Calculated properties

At the transition-state theory on HSE06-D3(BJ)//r²SCAN+rVV10 level, the ligand transfer Cl* + Sn(acac)2 → acac* + SnCl(acac), which hands acac to a top Mg atom (originally bonded to 5 Cl) on MgCl<sub>2</sub> surface with (10-14) orientation (periodic surface cell, 1.56 nm² in area) (remark: r2SCAN+rVV10 missed its lab check on barriers; a lower path may exist; the products lie above the transition state) shows a log10 of the rate constant of crossing the barrier in s⁻¹ (from the adsorbed state, 150 °C) of 5.6, a log10 of the rate constant of crossing the barrier in s⁻¹ (from the adsorbed state, 250 °C) of 6.8 and a log10 of the rate constant of crossing the barrier in s⁻¹ (from the adsorbed state, 350 °C) of 7.7.